Computed values

Compound  Symmetry  Method  Result
Ba₃Sn₂S₇  P2₁/c, No. 14  r2SCAN+rVV10  hole effective mass along [010] 1.6 m₀; hole effective mass at 18° from the a axis 3.5 m₀; m* of holes at 18° from the normal to (001) 6.4 m₀
C₁₂H₈AgN₃O₃S  P1̄, No. 2  r2SCAN+rVV10  hole effective mass at 8° from the a axis 2.9 m₀; hole effective mass at 10° from [111] 6.0 m₀; hole effective mass at 12° from [011̄] 33 m₀
ordered CdBr₀.₅Cl₁.₅  Pm, No. 6  r2SCAN+rVV10  hole effective mass along [010] 0.86 m₀; hole effective mass at 12° from [101] 4.1 m₀; hole effective mass at 9° from [101̄] 13 m₀
rhombohedral PrAlO₃  -  r²SCAN  mh* (ab plane) 2.0 m₀; hole effective mass along the c axis 1.9 m₀
Na₄CrIr₃S₈  R3̄m, No. 166  r²SCAN  mh* (ab plane) 1.7 m₀; hole effective mass along the c axis 1.4 m₀
(Br₃)(AsF₆)  P1̄, No. 2  r2SCAN+rVV10  hole effective mass at 14° from [111] 2.8 m₀; hole effective mass at 24° from [11̄0] 5.8 m₀; hole effective mass at 4° from [111̄] 16 m₀
C₁₆H₁₈FNO₂  C2, No. 5  r2SCAN+rVV10  hole effective mass along [010] 5.7 m₀; m* of holes at 7° from the normal to (001) 29 m₀
KCrW₂O₈  P3̄m1, No. 164  r2SCAN+U  mh* (ab plane) 3.4 m₀
RbLuO₂  P6₃/mmc, No. 194  r²SCAN  mh* (ab plane) 1.6 m₀; hole effective mass along the c axis 19 m₀
SrAgBiF6  P42nm  r²SCAN  mh* (ab plane) 12 m₀; hole effective mass along the c axis 20 m₀
BaIn₂As₂  P2/m, No. 10  r2SCAN+rVV10  hole effective mass at 15° from the a axis 0.16 m₀; hole effective mass along [010] 0.63 m₀; m* of holes at 15° from the normal to (001) 1.6 m₀
Ba₂WN₃  P1̄, No. 2  r²SCAN  hole effective mass at 20° from [111̄] 5.3 m₀; effective hole mass along a direction tilted 13° from the c axis 11 m₀; m* of holes at 12° from the normal to (100) 17 m₀
Na3Li3MnCl8  R-3m  r2SCAN+U  mh* (ab plane) 2.5 m₀; hole effective mass along the c axis 4.3 m₀
K₂AcSbTe₄  P2/m, No. 10  r2SCAN+rVV10  hole effective mass at 5° from the a axis 0.47 m₀; hole effective mass along [010] 1.6 m₀; m* of holes at 5° from the normal to (001) 3.1 m₀
Ca₃Fe₃N₅  P1̄, No. 2  r²SCAN  hole effective mass at 13° from [111] 4.2 m₀; hole effective mass at 7° from the a axis 6.3 m₀; hole effective mass at 5° from [011̄] 10 m₀
C₈H₆O₆Pb  P1̄, No. 2  r2SCAN+rVV10  hole effective mass at 8° from [110] 4.9 m₀; effective hole mass along a direction tilted 6° from the c axis 12 m₀
Li3Ni(BO3)2  P-1  r2SCAN+U  hole effective mass at 8° from [11̄0] 13 m₀; hole effective mass at 8° from [111̄] 14 m₀
Li3Ni(AsO4)(CO3)  P21/m  r2SCAN+U  hole effective mass perpendicular to the bc plane 7.7 m₀; hole effective mass along [010] 9.6 m₀; hole effective mass along the c axis 38 m₀
Li₃YPu₂Te₆  C2/m, No. 12  r2SCAN+rVV10  hole effective mass at 3° from the a axis 0.38 m₀; hole effective mass along [010] 0.82 m₀; m* of holes at 3° from the normal to (001) 2.4 m₀
Sn₂OF₂  C2/m, No. 12  r2SCAN+rVV10  hole effective mass along the c axis 0.68 m₀; hole effective mass along [010] 1.2 m₀; hole effective mass perpendicular to the bc plane 3.4 m₀
KNa₂TlF₆  R3, No. 146  r²SCAN  mh* (ab plane) 37 m₀; hole effective mass along the c axis 48 m₀
C₁₆H₁₀HgN₄O₂  P1̄, No. 2  r2SCAN+rVV10  hole effective mass at 5° from the a axis 0.74 m₀; mh* (12° from b) 3.4 m₀; m* of holes at 2° from the normal to (001) 42 m₀
KLi₂PbF₈  P1̄, No. 2  r²SCAN  hole effective mass at 7° from the a axis 12 m₀; hole effective mass at 3° from [011̄] 43 m₀
HgAl₂S₄  I4̄, No. 82  r²SCAN  mh* (ab plane) 2.3 m₀; hole effective mass along the c axis 2.4 m₀